{"formula": "ScNiPd4Pt8", "sg": "P-1", "case": "(12-1) surface", "xc": "r2SCAN meta-GGA", "work function φ [eV]": 5.17}
{"formula": "PtTe3(0001) surface", "sg": "No. 164", "xc": "r²SCAN+rVV10", "work function φ [eV]": 4.53}